First-principles data

crystal, space group, method, remark, energy of mixing from SnZn3Hf4O12 and SnCa3Hf4O12 in the Im-3 structure [meV/atom]
SnCaZn₂Hf₄O₁₂, Immm, DFT-PBE, doubtful: it includes the strain energy of another functional's geometry, 9.649